{"compound": "amorphous SiO2 surface with an OH density of 4.1 nm⁻²", "system": "reaction O-H* + SiH(NMe2)3 → O-SiH(NMe2)2* + HNMe2 (SiH(NMe2)3 = tris(dimethylamino)silane) at a full inhibitor layer of (dimethylamino)trimethylsilane (bound by SiMe3(NMe2) + H* → SiC3H9* + C2H7N; 2.8 per nm²), 1.45 nm² surface unit cell", "method": "r2SCAN+rVV10", "remark": "an unconfirmed saddle; one patch of a glass that a learned potential made; the slab has a lower form", "Bader partial charge on the reacting O atom in the transition-state structure [e]": -1.59, "Bader partial charge on the reacting H atom in the transition-state structure [e]": 0.50, "Bader partial charge on the reacting Si atom in the transition-state structure [e]": 3.08, "Bader partial charge on the reacting N atom in the transition-state structure [e]": -1.34}